Simulation summary

PW91 gives GaAlNAs [P3m1] (remark: doubtful) a density of states within about 0.2 eV of the Fermi level of 0.142 states/eV per atom.
DFT (PBE) predicts that InGaAlSb3 [Imm2] has a volume of 32.4 Å³/atom.